{"compound": "unmodified NiAl (110) surface", "system": "ordered monolayer of the phosphonic acid C4H11O3P (R-PO(OH)2 → RPO3* + H2, R = butyl), 1-molecule cell, 4.33 molecules/nm²", "method": "rev-vdW-DF2", "number of gauche defects in the chains [per cell]": 0, "average number of bonds to the surface [per molecule]": 4, "average O–Al bond length (molecule–surface) [angstrom]": 1.91, "molecule–substrate bond length d(O–Ni) [angstrom]": 2.13}
{"compound": "clean Nb(110)", "system": "ordered monolayer of the thiol C12H26S (R-SH → RS* + ½ H2, R = dodecyl), 2-molecule cell, 3.72 molecules/nm²", "method": "rev-vdW-DF2", "number of gauche defects in the chains [per cell]": 0, "average number of bonds to the surface [per molecule]": 4, "average S–Nb bond length (molecule–surface) [angstrom]": 2.60}
{"compound": "bare Au(111)", "system": "ordered monolayer of the carboxylic acid C11H5F17O2 (R-COOH → RCOO* + ½ H2, R = 1H,1H,2H,2H-perfluorodecyl), 2.29 molecules per nm², 1 per cell", "method": "rev-vdW-DF2", "remark": "without the herringbone reconstruction", "number of gauche defects in the chains [per cell]": 0, "average number of bonds to the surface [per molecule]": 2, "average O–Au bond length (molecule–surface) [angstrom]": 2.24}
{"compound": "unmodified RuAl (110) surface", "system": "ordered monolayer of the alcohol C12H26O (R-OH → RO* + ½ H2, R = dodecyl), 2-molecule cell, 3.19 molecules/nm²", "method": "rev-vdW-DF2", "remark": "r2SCAN+rVV10's magnetism here may be an artefact", "number of gauche defects in the chains [per cell]": 0, "average number of bonds to the surface [per molecule]": 3, "average O–Al bond length (molecule–surface) [angstrom]": 1.98, "average O–Ru bond length (molecule–surface) [angstrom]": 2.44}
{"compound": "bare W₂N(001) crystallizing in the tetragonal β-Mo₂N type", "system": "ordered monolayer of the amine C12H27N (R-NH2 → RNH2*, R = dodecyl), 2-molecule cell, 3.64 molecules/nm²", "method": "rev-vdW-DF2", "number of gauche defects in the chains [per cell]": 0, "average number of bonds to the surface [per molecule]": 1, "average N–W bond length (molecule–surface) [angstrom]": 2.26}
{"compound": "unmodified TiN (100) surface", "system": "ordered monolayer of the alcohol C12H26O (R-OH → RO* + ½ H2, R = dodecyl), 2-molecule cell, 3.2 molecules/nm²", "method": "rev-vdW-DF2", "number of gauche defects in the chains [per cell]": 0, "average number of bonds to the surface [per molecule]": 1, "average O–Ti bond length (molecule–surface) [angstrom]": 1.85}
{"compound": "diamond(111), with one H on each top C atom", "system": "ordered monolayer of the alkene C12H7F17 (C-H* + R-CH=CH2 → C-CH2CH2R*, R = 1H,1H,2H,2H-perfluorodecyl), 3.04 molecules per nm², 1 per cell", "method": "rev-vdW-DF2", "number of gauche defects in the chains [per cell]": 0, "average number of bonds to the surface [per molecule]": 1, "bond length from the molecule's C to the surface's C [Å]": 1.60}
{"compound": "unmodified AlN (101̄0) surface", "system": "ordered monolayer of the thiol C10H5F17S (R-SH → RS* + H*, R = 1H,1H,2H,2H-perfluorodecyl, H* on a surface anion), 1-molecule cell, 3.24 molecules/nm²", "method": "rev-vdW-DF2", "number of gauche defects in the chains [per cell]": 0, "average number of bonds to the surface [per molecule]": 2, "average S–Al bond length (molecule–surface) [angstrom]": 2.46}
{"compound": "clean Ir(111)", "system": "ordered monolayer of the sulfonic acid C4H10O3S (R-SO3H → RSO3* + ½ H2, R = butyl), 1-molecule cell, 5.24 molecules/nm²", "method": "rev-vdW-DF2", "number of gauche defects in the chains [per cell]": 0, "average number of bonds to the surface [per molecule]": 3, "average O–Ir bond length (molecule–surface) [angstrom]": 2.25}
{"compound": "unmodified MgO (100) surface", "system": "ordered monolayer of the carboxylic acid C9H18O2 (R-COOH → RCOO* + H*, R = octyl, H* on a surface anion), 2-molecule cell, 3.25 molecules/nm²", "method": "rev-vdW-DF2", "number of gauche defects in the chains [per cell]": 0, "average number of bonds to the surface [per molecule]": 2, "average O–Mg bond length (molecule–surface) [angstrom]": 2.08}
{"compound": "clean Ag(111)", "system": "ordered monolayer of the phosphonic acid C11H23O3P (R-PO(OH)2 → RPO3H* + ½ H2, R = undec-10-enyl), 1-molecule cell, 3.47 molecules/nm²", "method": "rev-vdW-DF2", "number of gauche defects in the chains [per cell]": 0, "average number of bonds to the surface [per molecule]": 3, "average O–Ag bond length (molecule–surface) [angstrom]": 2.40}
{"compound": "unmodified ZrO₂(001) in the monoclinic phase", "system": "ordered monolayer of the sulfonic acid C8H18O3S (R-SO3H → RSO3* + H*, R = octyl, H* on a surface anion), 2-molecule cell, 2.48 molecules/nm²", "method": "rev-vdW-DF2", "remark": "includes a rearrangement of the surface", "number of gauche defects in the chains [per cell]": 0, "average number of bonds to the surface [per molecule]": 2, "average O–Zr bond length (molecule–surface) [angstrom]": 2.23}
{"compound": "bare rutile TiO₂(110)", "system": "ordered monolayer of the thiol C11H24OS (R-SH → RS* + H*, R = 11-hydroxyundecyl, H* on a surface anion), 2-molecule cell, 3.49 molecules/nm²", "method": "rev-vdW-DF2", "remark": "sensitive to the slab's thickness; protons moved, so the layer isn't quite the equation's product", "number of gauche defects in the chains [per cell]": 0, "average number of bonds to the surface [per molecule]": 1, "average S–Ti bond length (molecule–surface) [angstrom]": 2.58}
{"compound": "unmodified RuO₂ (110) surface", "system": "ordered monolayer of the phosphonic acid C4H11O3P (R-PO(OH)2 → RPO3H* + H*, R = butyl, H* on a surface anion), 2-molecule cell, 5.1 molecules/nm²", "method": "rev-vdW-DF2", "remark": "r2SCAN+rVV10's magnetism here may be an artefact; not every molecule is bonded to the surface; a proton has passed between the heads, so the equation gives their average form; without spin, though the layer may be magnetic", "number of gauche defects in the chains [per cell]": 0, "average number of bonds to the surface [per molecule]": 1, "average O–Ru bond length (molecule–surface) [angstrom]": 2.04}
{"compound": "clean Pt(111)", "system": "ordered monolayer of the alcohol C18H38O (R-OH → RO* + ½ H2, R = octadecyl), 1-molecule cell, 5 molecules/nm²", "method": "rev-vdW-DF2", "number of gauche defects in the chains [per cell]": 0, "average number of bonds to the surface [per molecule]": 1, "molecule–substrate bond length d(O–Pt) [angstrom]": 2.03}
{"compound": "bare hex-La₂O₃(0001)", "system": "ordered monolayer of the amine C10H6F17N (R-NH2 → RNH2*, R = 1H,1H,2H,2H-perfluorodecyl), 1-molecule cell, 2.49 molecules/nm²", "method": "rev-vdW-DF2", "number of gauche defects in the chains [per cell]": 1, "average number of bonds to the surface [per molecule]": 2, "molecule–substrate bond length d(N–La) [angstrom]": 2.76, "molecule–substrate bond length d(F–La) [angstrom]": 3.14}
{"compound": "clean Co(0001)", "system": "ordered monolayer of the carboxylic acid C19H38O2 (R-COOH → RCOO* + ½ H2, R = octadecyl), 1-molecule cell, 4.76 molecules/nm²", "method": "rev-vdW-DF2", "number of gauche defects in the chains [per cell]": 0, "average number of bonds to the surface [per molecule]": 2, "average O–Co bond length (molecule–surface) [angstrom]": 1.97}
{"compound": "bare Mo₂N(001) in its β phase", "system": "ordered monolayer of the carboxylic acid C9H18O2 (R-COOH → RCOO* + ½ H2, R = octyl), 2-molecule cell, 3.69 molecules/nm²", "method": "rev-vdW-DF2", "remark": "r2SCAN+rVV10's magnetism here may be an artefact", "number of gauche defects in the chains [per cell]": 0, "average number of bonds to the surface [per molecule]": 2, "average O–Mo bond length (molecule–surface) [angstrom]": 2.12}
{"compound": "bare Ta(110)", "system": "ordered monolayer of the amine C10H6F17N (R-NH2 → RNH2*, R = 1H,1H,2H,2H-perfluorodecyl), 3.72 molecules per nm², 2 per cell", "method": "rev-vdW-DF2", "number of gauche defects in the chains [per cell]": 1, "average number of bonds to the surface [per molecule]": 1, "average N–Ta bond length (molecule–surface) [angstrom]": 2.34}
{"compound": "bare tetragonal SrTiO3(001), SrO-ended", "system": "ordered monolayer of the thiol C8H18S (R-SH → RS* + H*, R = octyl, H* on a surface anion), 4.95 molecules per nm², 3 per cell", "method": "rev-vdW-DF2", "remark": "protons moved, so the layer isn't quite the equation's product", "number of gauche defects in the chains [per cell]": 0, "average number of bonds to the surface [per molecule]": 2, "average S–Sr bond length (molecule–surface) [angstrom]": 3.11}
{"compound": "Si(110) with a full monolayer of atomic H in atop positions", "system": "ordered monolayer of the alkene C10H20 (Si-H* + R-CH=CH2 → Si-CH2CH2R*, R = octyl), 2-molecule cell, 3.19 molecules/nm²", "method": "rev-vdW-DF2", "number of gauche defects in the chains [per cell]": 0, "average number of bonds to the surface [per molecule]": 1, "average C–Si bond length (molecule–surface) [angstrom]": 1.92}
{"compound": "unmodified GaN (101̄0) surface", "system": "ordered monolayer of the phosphonic acid C11H26NO3P (R-PO(OH)2 → RPO3H* + H*, R = 11-aminoundecyl, H* on a surface anion), 1-molecule cell, 3.04 molecules/nm²", "method": "rev-vdW-DF2", "remark": "protons moved, so the layer isn't quite the equation's product", "number of gauche defects in the chains [per cell]": 0, "average number of bonds to the surface [per molecule]": 2, "average O–Ga bond length (molecule–surface) [angstrom]": 1.85}
{"compound": "clean Mo(110)", "system": "ordered monolayer of the phosphonic acid C11H26NO3P (R-PO(OH)2 → RPO3H* + ½ H2, R = 11-aminoundecyl), 1-molecule cell, 3.58 molecules/nm²", "method": "rev-vdW-DF2", "number of gauche defects in the chains [per cell]": 0, "average number of bonds to the surface [per molecule]": 3, "average O–Mo bond length (molecule–surface) [angstrom]": 2.23}
{"compound": "clean Ni(111)", "system": "ordered monolayer of the carboxylic acid C13H26O2 (R-COOH → RCOO* + ½ H2, R = dodecyl), 2-molecule cell, 5.5 molecules/nm²", "method": "rev-vdW-DF2", "number of gauche defects in the chains [per cell]": 0, "average number of bonds to the surface [per molecule]": 2, "average O–Ni bond length (molecule–surface) [angstrom]": 1.94}
{"compound": "Ge(111) with a full monolayer of atomic H in atop positions", "system": "ordered monolayer of the alkyne C6H10 (Ge-H* + R-C≡CH → Ge-CH=CHR*, R = butyl), 2-molecule cell, 4.81 molecules/nm²", "method": "rev-vdW-DF2", "number of gauche defects in the chains [per cell]": 0, "average number of bonds to the surface [per molecule]": 1, "average C–Ge bond length (molecule–surface) [angstrom]": 1.96}
{"compound": "bare WC(0001), ending in W", "system": "ordered monolayer of the carboxylic acid C19H38O2 (R-COOH → RCOO* + ½ H2, R = octadecyl), 3.9 molecules per nm², 2 per cell", "method": "rev-vdW-DF2", "remark": "a carboxylate has bent over, and binds through its carbon too", "number of gauche defects in the chains [per cell]": 0, "average number of bonds to the surface [per molecule]": 3.5, "average O–W bond length (molecule–surface) [angstrom]": 2.05, "average C–W bond length (molecule–surface) [angstrom]": 2.50}